gaseous Nb(NtBu)Br3, name: tribromo(tert-butylimido)niobium by binary-encounter-Bethe (BEB) theory on Hartree-Fock orbitals with an ωB97M-V threshold (remark: not checked against measurements; Hartree-Fock's electronic state may differ from DFT's) → peak total electron-impact ionisation cross-section 27.1 Å², electron impact energy at maximum σ_ion 70 eV
gaseous Hf(NH3), name: amminehafnium by binary-encounter-Bethe (BEB) theory on Hartree-Fock orbitals with an ωB97M-V threshold (remark: not checked against measurements; Hartree-Fock's electronic state may differ from DFT's) → peak total electron-impact ionisation cross-section 12.3 Å², electron impact energy at maximum σ_ion 40 eV
gaseous SiF3(OtBu), name: (tert-butoxy)trifluorosilane by binary-encounter-Bethe (BEB) theory on Hartree-Fock orbitals with an ωB97M-V threshold (remark: not checked against measurements) → peak total electron-impact ionisation cross-section 15.5 Å², electron impact energy at maximum σ_ion 94 eV
gaseous BO(OH), name: hydroxooxoboron by binary-encounter-Bethe (BEB) theory on Hartree-Fock orbitals with an ωB97M-V threshold (remark: not checked against measurements) → peak total electron-impact ionisation cross-section 4.47 Å², electron impact energy at maximum σ_ion 96 eV